Within DFT-r2SCAN, Mg₆Ta₂CdC (P3̄m1) is found to have a magnetic moment of 0.00 μB/atom.

Li₂(NH₂)Br (Pm) was studied in HSE06+D3, where its volume equals 11.9 Å³/atom.